Computed values

Task: estimate the strained cells' stresses (r²SCAN) result for AgAu3O6 (space group No. 1) (temperature: 900, bands: hse06, carriers: electrons, doping: 19).
Answer: longitudinal modulus, as AMSET was given it 156 GPa

Task: estimate the strained cells' stresses (r²SCAN) result for Ag2SiTe3 (space group Cc) (temperature: 600, bands: hse06, carriers: holes, doping: 19).
Answer: longitudinal modulus, as AMSET was given it 61 GPa

Task: estimate the strained cells' stresses (r²SCAN+rVV10) result for GaInK2Sn4 (space group No. 9) (temperature: 900, bands: hse06, carriers: electrons, doping: 19).
Answer: longitudinal modulus, as AMSET was given it 76 GPa

Q: What does r2SCAN meta-GGA give for ZrRuTe (space group F-43m) (temperature: 900, carriers: holes, doping: 19)?
A: The longitudinal modulus, as AMSET was given it is 240 GPa.

Q: What does strained cells' stresses (r²SCAN) give for AcP (space group No. 225) (temperature: 300, bands: hse06, carriers: electrons, doping: 19)?
A: The longitudinal modulus, as AMSET was given it is 129 GPa.

Q: What does strained cells' stresses (r²SCAN) give for AuK2P (space group No. 63) (temperature: 600, bands: hse06, carriers: electrons, doping: 19)?
A: The longitudinal modulus, as AMSET was given it is 40 GPa.

Task: estimate the strained cells' stresses (r²SCAN) result for AgCu7P16 (space group No. 1) (temperature: 600, bands: hse06, carriers: holes, doping: 19).
Answer: longitudinal modulus, as AMSET was given it 162 GPa

Q: What does strained cells' stresses (r²SCAN+rVV10) give for Ba2IP (space group No. 166) (temperature: 300, bands: hse06, carriers: holes, doping: 19)?
A: The longitudinal modulus, as AMSET was given it is 52 GPa.

Task: estimate the strained cells' stresses (r²SCAN) result for NiSiTi (space group No. 216) (temperature: 300, bands: hse06, carriers: holes, doping: 19).
Answer: longitudinal modulus, as AMSET was given it 311 GPa

Q: What does strained cells' stresses (r²SCAN) give for Cd2MgSb4Zn (space group No. 4) (temperature: 600, bands: hse06, carriers: electrons, doping: 19)?
A: The longitudinal modulus, as AMSET was given it is 77 GPa.

Task: estimate the strained cells' stresses (r²SCAN+rVV10) result for BiTe2Tl (space group No. 160) (temperature: 300, bands: hse06, carriers: holes, doping: 19).
Answer: longitudinal modulus, as AMSET was given it 55 GPa

Q: What does strained cells' stresses (r²SCAN+rVV10) give for CuBeAuGeTe4 (space group I-4) (temperature: 600, bands: hse06, carriers: electrons, doping: 19)?
A: The longitudinal modulus, as AMSET was given it is 95 GPa.

Q: What does strained cells' stresses (r²SCAN+rVV10) give for CdAs2 (space group I4122) (temperature: 900, bands: hse06, carriers: electrons, doping: 19)?
A: The longitudinal modulus, as AMSET was given it is 77 GPa.

Q: What does strained cells' stresses (r²SCAN) give for As2BaZn2 (space group No. 164) (temperature: 600, bands: hse06, carriers: electrons, doping: 19)?
A: The longitudinal modulus, as AMSET was given it is 104 GPa.

Task: estimate the strained cells' stresses (r²SCAN) result for AgCuSiTe3 (space group Cc) (temperature: 600, bands: hse06, carriers: electrons, doping: 19).
Answer: longitudinal modulus, as AMSET was given it 78 GPa

Q: What does strained cells' stresses (r²SCAN) give for AuCu2Se4V (space group No. 112)?
A: The longitudinal modulus, as AMSET was given it is 65 GPa.

Task: estimate the strained cells' stresses (r²SCAN) result for InS (space group No. 58) (temperature: 300, bands: hse06, carriers: electrons, doping: 19).
Answer: longitudinal modulus, as AMSET was given it 53 GPa

Q: What does strained cells' stresses (r²SCAN+rVV10) give for CaLa2Te4 (space group No. 122)?
A: The longitudinal modulus, as AMSET was given it is 82 GPa.

Task: estimate the strained cells' stresses (r²SCAN+U+rVV10) result for BaNiO2 (space group No. 63) (temperature: 600, bands: hse06, carriers: holes, doping: 19).
Answer: longitudinal modulus, as AMSET was given it 137 GPa

Q: What does strained cells' stresses (r²SCAN+rVV10) give for AlAu3CuGa3Te8 (space group No. 81) (temperature: 600, bands: hse06, carriers: holes, doping: 19)?
A: The longitudinal modulus, as AMSET was given it is 87 GPa.

Task: estimate the strained cells' stresses (r²SCAN) result for Cu2SiTe3 (space group Pnnm) (temperature: 900, bands: hse06, carriers: holes, doping: 19).
Answer: longitudinal modulus, as AMSET was given it 59 GPa

Task: estimate the strained cells' stresses (r²SCAN) result for YCuZnAs2 (space group P3m1) (temperature: 900, bands: hse06, carriers: electrons, doping: 19).
Answer: longitudinal modulus, as AMSET was given it 135 GPa

Task: estimate the strained cells' stresses (r²SCAN) result for zinc-blende GaN (space group No. 216) (temperature: 300, bands: hse06, carriers: holes, doping: 19).
Answer: longitudinal modulus, as AMSET was given it 347 GPa

Task: estimate the strained cells' stresses (r²SCAN+rVV10) result for CuSbSeTe (space group No. 62) (temperature: 600, bands: hse06, carriers: holes, doping: 19).
Answer: longitudinal modulus, as AMSET was given it 73 GPa